First-principles data

DFT (r2SCAN) gives a pair made of O on the P site and a P-on-In antisite in indium phosphide (charge +1, C3v symmetry, local vibrational mode: the highest of 7 found about its light atoms, 2-fold degenerate) (remark: further local modes may be missing) a proportion of the vibrational mode's kinetic energy localised on the oxygen of the defect of 0.93.